cubic O3Y2, Ca substituting for Y next to Zr substituting for Y, charge +1, spin 1/2, on the Y site with 6 O at a mean 2.28 Å and the Y site with 6 O at a mean 2.28 Å, about C1 symmetry, nucleus: Y with 6 O at 2.17 to 2.54 Å, 2.54 Å from the atom with the most spin by HSE (remark: the isotropic part lacks core polarization) => ⁸⁹Y hyperfine A-tensor eigenvalue of smallest magnitude 4.58 MHz, intermediate-magnitude principal value of the ⁸⁹Y hyperfine tensor 10.6 MHz, largest-magnitude principal value of the ⁸⁹Y hyperfine tensor 10.8 MHz